Simulation summary

silver titanium nitride (Ag2TiN2) (P-3m1) by WC (remark: doubtful: it includes the strain energy of another functional's geometry) => E_form -0.30 eV atom⁻¹
BiGeTa (P4/nmm) by DFT (r2SCAN) => E_form 0.05 eV atom⁻¹